r2SCAN-D4//ωB97X-D3(BJ) run on gaseous RhOBr, name: bromooxorhodium finished: electronic energy of the quintet relative to the triplet = 0.38 eV